{"compound": "Ga3In2P3S3", "space_group": "No. 6", "system": "neutral point defect Vac(P) (next to 4 Ga), 33-atom cell, from the pure elements", "method": "DFT-r2SCAN", "formation energy E_f [eV]": 3.78}
{"compound": "Co4HfY", "space_group": "No. 216", "system": "neutral point defect Hf(Y), 24-atom cell, from the pure elements", "method": "MS-PBEl", "remark": "doubtful: it includes the strain energy of another functional's geometry", "formation energy E_f [eV]": -0.88}
{"compound": "CuIrMg4", "space_group": "No. 123", "system": "neutral point defect C(i), 24-atom cell, from the pure elements", "method": "MACE-MPA-0 (machine-learned potential)", "formation energy E_f [eV]": 1.59}
{"compound": "Ca2InO6Os", "space_group": "No. 14", "system": "neutral point defect Vac(Ca), 40-atom cell, from the pure elements", "method": "DFT (LDA)", "remark": "not the ground state; doubtful: it includes the strain energy of another functional's geometry", "formation energy E_f [eV]": 6.54}
{"compound": "Hf3N7Zr4", "space_group": "No. 12", "system": "neutral point defect C(i), 42-atom cell, from the pure elements", "method": "DFT-HSE06", "remark": "doubtful: it includes the strain energy of another functional's geometry", "formation energy E_f [eV]": 3.89}
{"compound": "Co3Ti5", "space_group": "No. 193", "system": "neutral point defect Ti(i), 32-atom cell, Co-rich", "method": "BLYP", "remark": "doubtful: it includes the strain energy of another functional's geometry", "formation energy E_f [eV]": 2.79}
{"compound": "Mn3Pd4Zn", "space_group": "No. 139", "system": "neutral point defect Vac(Pd), 32-atom cell, from the pure elements", "method": "N12", "remark": "doubtful: it includes the strain energy of another functional's geometry", "formation energy E_f [eV]": 2.42}
{"compound": "RbTl3I4", "space_group": "Cmmm", "system": "neutral O interstitial, 32-atom cell, from the pure elements", "method": "DFT-PBEsol", "formation energy E_f [eV]": 0.34}
{"compound": "InMg2N", "space_group": "No. 166", "system": "neutral point defect Vac(In), 28-atom cell, from the pure elements", "method": "SOGGA", "remark": "doubtful: it includes the strain energy of another functional's geometry", "formation energy E_f [eV]": 0.91}
{"compound": "FeIrPdRh", "space_group": "No. 99", "system": "neutral point defect Vac(Fe), 32-atom cell, from the pure elements", "method": "MACE-MPA-0 (machine-learned potential)", "formation energy E_f [eV]": 1.66}
{"compound": "SSb2SeTe", "system": "neutral point defect Se(S) (site 2 of 2) in a sheet, 20-atom cell, from the pure elements", "method": "DFT-r2SCAN", "remark": "doubtful: it includes the strain energy of another functional's geometry", "formation energy E_f [eV]": 0.03}
{"compound": "Al2As3In3P2", "space_group": "No. 44", "system": "neutral point defect As(Al) (next to 4 As), 30-atom cell, from the pure elements", "method": "SevenNet-0 (machine-learned potential)", "formation energy E_f [eV]": 1.49}
{"compound": "MoS8Ti2W", "space_group": "No. 25", "system": "neutral point defect Mo(Ti) (site 1 of 2), 24-atom cell, from the pure elements", "method": "rVV10", "formation energy E_f [eV]": 0.76}
{"compound": "LaPdAuSn2", "space_group": "P4/nmm", "system": "neutral Au vacancy, 30-atom cell, from the pure elements", "method": "DFT-r2SCAN", "formation energy E_f [eV]": 0.96}
{"compound": "Ga3In5Se7Te", "space_group": "No. 156", "system": "neutral point defect Te(Ga) (site 2 of 3), 48-atom cell, from the pure elements", "method": "r2SCAN+D3(BJ)", "formation energy E_f [eV]": 2.52}
{"compound": "GaIr4MgZn2", "space_group": "No. 123", "system": "neutral point defect Vac(Zn) (site 1 of 2), 32-atom cell, from the pure elements", "method": "DFT-HSE06", "remark": "doubtful: it includes the strain energy of another functional's geometry", "formation energy E_f [eV]": 3.29}
{"compound": "LaSiZn", "space_group": "No. 194", "system": "neutral point defect Si(i), 36-atom cell, from the pure elements", "method": "vdW-DF-cx", "remark": "doubtful: it includes the strain energy of another functional's geometry", "formation energy E_f [eV]": 0.43}
{"compound": "Ag2HgSe2", "space_group": "No. 12", "system": "neutral point defect Hg(i), 35-atom cell, from the pure elements", "method": "optPBE-vdW", "remark": "doubtful: it includes the strain energy of another functional's geometry", "formation energy E_f [eV]": 1.06}
{"compound": "Ag2FePd9", "space_group": "No. 123", "system": "neutral point defect Pd(Ag), 24-atom cell, from the pure elements", "method": "r2SCAN+rVV10", "remark": "doubtful: it includes the strain energy of another functional's geometry", "formation energy E_f [eV]": 0.01}
{"compound": "BiHfZr", "space_group": "No. 107", "system": "neutral point defect Vac(Bi), 27-atom cell, from the pure elements", "method": "OFR2", "remark": "doubtful: it includes the strain energy of another functional's geometry", "formation energy E_f [eV]": 3.27}
{"compound": "Au3Ba2Si", "space_group": "No. 25", "system": "neutral point defect Si(Au) (next to 3 Au), 24-atom cell, from the pure elements", "method": "MS-PBEl", "remark": "doubtful: it includes the strain energy of another functional's geometry", "formation energy E_f [eV]": 0.53}
{"compound": "Co5NiSe8", "space_group": "No. 119", "system": "neutral point defect Ni(Se) (next to 4 Co), 28-atom cell, from the pure elements", "method": "DFT-PBEsol", "formation energy E_f [eV]": 3.36}
{"compound": "Al5InP4Sb2", "space_group": "No. 156", "system": "neutral point defect In(P) (site 4 of 4), 48-atom cell, from the pure elements", "method": "DFT-r2SCAN", "formation energy E_f [eV]": 3.26}
{"compound": "AlGa3Mg2O8", "space_group": "No. 160", "system": "neutral point defect Mg(Ga), 28-atom cell, from the pure elements", "method": "r2SCAN+rVV10", "formation energy E_f [eV]": 0.80}
{"compound": "F6InPt", "space_group": "No. 2", "system": "neutral point defect Vac(F) (site 1 of 3), 32-atom cell, from the pure elements", "method": "PET-MAD-S 1.6 (machine-learned potential)", "formation energy E_f [eV]": 2.20}
{"compound": "ZrCu9Zn2", "space_group": "C2/m", "system": "neutral Cu vacancy (site 2 of 3), 36-atom cell, from the pure elements", "method": "DFT-PBEsol", "formation energy E_f [eV]": 1.08}
{"compound": "CdPo", "space_group": "No. 216", "system": "neutral point defect Cd(Po), 32-atom cell, Cd-rich", "method": "DFT-PBEsol", "formation energy E_f [eV]": 2.16}
{"compound": "TiCu2Sb", "space_group": "P4/mmm", "system": "neutral Ti-on-Sb antisite, 32-atom cell, from the pure elements", "method": "DFT-r2SCAN", "formation energy E_f [eV]": 1.17}
{"compound": "Al3GaN6Sc2", "space_group": "No. 156", "system": "neutral point defect Vac(Sc) (site 1 of 2), 48-atom cell, from the pure elements", "method": "DFT-PBEsol", "remark": "doubtful", "formation energy E_f [eV]": 8.90}
{"compound": "Ti5V8", "space_group": "No. 166", "system": "neutral point defect Va(Ti) (12-fold site), 52-atom cell, Ti-rich", "method": "DFT-HSE06", "remark": "doubtful: it includes the strain energy of another functional's geometry", "formation energy E_f [eV]": 1.59}
{"compound": "TiPt3Si6", "space_group": "P3m1", "system": "neutral Pt interstitial, 30-atom cell, from the pure elements", "method": "MS1", "remark": "doubtful: it includes the strain energy of another functional's geometry", "formation energy E_f [eV]": -0.57}
{"compound": "Pd12SbSc3", "space_group": "No. 123", "system": "neutral point defect Pd(Sc) (site 2 of 2), 32-atom cell, from the pure elements", "method": "PET-OMAD-S (machine-learned potential)", "formation energy E_f [eV]": 3.32}